First-principles data

With RPBE, we obtain for Sc transport along the coincidence interface of Rh(111) with α-Al$_2$O$_3$(0001), Al-terminated (matched at 3:1 surface cells, rotated by 30°, Al2O3 strained by -2.2% and -2.2%) (remark: the same calculation in r2SCAN missed its lab check; an idealized interface; the cell's two interfaces act on each other across the thin layer) a substitutional Sc energy relative to the most stable Sc site there of 0.00 eV and an energy of the Sc–vacancy complex on Rh sites above the most stable Sc configuration there of 0.47 eV.